Calculated properties

Formula; Space group; Theory; Result
Sc3CuC4; Immm; r2SCAN, for the best-conducting or the mean polarisation; lowest plasmon energy (best-conducting or mean polarization) 18.81 eV
caesium hexafluorogermanate; Fm-3m, No. 225; hybrid DFT (HSE06); formation energy -2.89 eV per atom